Computed values

(110)-oriented monoclinic Ba3Ga2 surface [C2/c], 6.1 Å slab by PET-OMat-S (machine-learned potential) -> surface energy σ 0.2 J m⁻²
orthorhombic Sb2Se3 [Pnma], I substituting for Se (3-fold site), 1 in 24 by PET-MAD-S 1.6+D3(BJ) (machine-learned potential) -> energy of substitution -0.1 eV
(100)-oriented tetragonal La2Rh2In surface [P4/mbm], 7.6 Å slab by HSE06 hybrid DFT -> calculated band gap 0.0 eV
BaMnP [P4/nmm], Se substituting for P, 1 in 8 by DFT (PBEsol) -> unit-cell parameter a 3.783 Å, lattice parameter c 10.16 Å, mean distance between the dopant and its 4 nearest neighbours 2.373 Å, volume change per atom 0.672 %
orthorhombic Mn3Fe2Ge3 [Fmmm] by DFT (PBEsol) -> compression modulus 227 GPa
monoclinic ScSbSe3 [P2_1/m] by PET-OMAD-S+D3(BJ) (machine-learned potential) (remark: without LO-TO splitting) -> highest phonon wavenumber at q = 0 (without LO–TO splitting) 269 1/cm
(100)-oriented orthorhombic ScFeCo2Sb2 surface [Pmn2_1], 8.3 Å slab by DFT (PBEsol) -> DOS within ~0.2 eV of EF 0.605 states/eV per atom, spin polarization P close to the Fermi level 4.28 %, largest atomic spin magnetic moment 2.577 μB
CaCu2P2 [P4/nmm], (100) surface, 7.9 Å film by MACE-MPA-0 (machine-learned potential) -> surface energy σ 0.7 J m⁻²
KNaZnSe2, (001)-oriented film, thickness t ≈ 8 Å (ordered-cell indices), O substitution at the outermost Se sites by HSE06 hybrid DFT -> calculated band gap 2.8 eV
tetragonal V5B2P [I4/mcm] by HSE06 hybrid DFT -> DOS within ~0.4 eV of EF 0.236 states/eV per atom
MnFePdNi [Cm], neutral Ni-on-Pd antisite, 32-atom cell by r2SCAN meta-GGA (remark: doubtful) -> DOS within ~0.4 eV of EF 0.943 states/eV per atom, spin polarization P close to the Fermi level -2.35 %, M_tot per cell 0.716 μB, largest atomic spin magnetic moment 3.842 μB
(100)-oriented tetragonal Cu2MnSiS4 surface [I-42m], 5.3 Å slab by WC (remark: doubtful: it includes the strain energy of another functional's geometry) -> surface energy σ 0.6 J m⁻²
(100)-oriented tetragonal SrRhZn surface [P4/nmm], 9.0 Å slab by AM05 (remark: doubtful: it includes the strain energy of another functional's geometry) -> surface energy σ 1.1 J m⁻²
Ca2Pd3Sb4 [I4/mmm], neutral Sb-on-Pd antisite (site 3 of 3), 36-atom cell by DFT (PBEsol) -> DOS within ~0.4 eV of EF 0.406 states/eV per atom
(100)-oriented tetragonal CaZnGa3 surface [I-4m2], 8.3 Å slab by HSE12 -> DOS within ~0.2 eV of EF 0.288 states/eV per atom
Ag2In2SSe3 [C2], O substituting for S, 1 in 4 by r2SCAN meta-GGA -> energy of substitution -0.5 eV
Zr3Fe [P4/mmm] by PET-OMat-S (machine-learned potential) -> modulus of rigidity (Hill average) 28.96 GPa, E_Hill 79.39 GPa, elastic constant C11 179.0 GPa, elastic constant C12 62.28 GPa, elastic constant C13 75.25 GPa, elastic constant C33 139.5 GPa
Sr2SnF8 [C2/m], Nb substituting for Sn, 1 in 4 by HSE06 hybrid DFT -> unit-cell parameter a 10.21 Å, b 7.707 Å, lattice parameter c 4.751 Å, mean distance between the dopant and its 6 nearest neighbours 1.983 Å, volume change per atom 0.076 %
Co7Ag5Cu2 [P3m1], Au substituting for Cu (site 1 of 2), 25% Au by DFT (PBEsol) -> unit-cell parameter a 2.650 Å, lattice parameter c 30.32 Å, mean distance between the dopant and its 12 nearest neighbours 2.762 Å, volume change per atom 1.697 %
hexagonal BaAl2O4 [P6_322], substitutional H impurity at the O site (5-fold site), sublattice concentration 1/24 by r2SCAN+D3(BJ)-ATM -> calculated width of the largest electronic gap close to EF 3.846 eV, calculated HOMO-LUMO gap 0.344 eV [observed: undoped BaAl2O4 (P63): band gap = 5.8 eV (approximate)]
tetragonal TiRh4Al5 [P4/mmm], neutral Ti-site vacancy, 40-atom cell, chemical potentials of the pure elements by DFT (PBEsol) -> E_f 2.1 eV
(101)-oriented tetragonal AgBiOSe surface [P4/nmm], 3.7 Å slab by HSE06 hybrid DFT -> surface energy σ 0.4 J m⁻²
orthorhombic Au2In2Bi [Cmc2_1] by r2SCAN meta-GGA -> ΔEf -0.1 eV/atom
tetragonal ordered NaIn0.5Ga0.5S2 [I-4] by DFT (PBEsol) -> mean atomic volume 24 Å^3/atom